Calculated properties

PET-MAD-S 1.6 (machine-learned potential) predicts that RbTe2Se6 (R-3m) has a single-crystal elastic constant C44 of 2.98 GPa, a Poisson's ratio νH in the Hill approximation of 0.409, a speed of sound (longitudinal, polycrystalline) of 2.562 km/s, a transverse wave speed cT in a polycrystalline solid of 1.006 km/s and a Debye temperature derived from elastic moduli of 103.9 K.
PBEsol gives Ga5Al2SbAs6 (R3m) (at 8 GPa) a mean atomic volume of 21.4 Å3/atom.
PBE gives platinum bismuth selenide (Pt3Bi2Se2) (I213) a mean atomic volume of 23.3 Å3/atom.
PBE gives SnSiGeO6 (P1) (biaxial ε∥ = -4.5%, (001) plane) (remark: doubtful) a harmonic mean of the directional hole effective masses of 4.187 m_0.